DFT results

initially clean anatase TiO2(101) after adsorption of 1.7 HCl/nm², 1.16 nm² cell; rev-vdW-DF2//r²SCAN+rVV10; vacuum level shift relative to the unmodified surface, referenced to the electrostatic potential deep in the slab 0.40 eV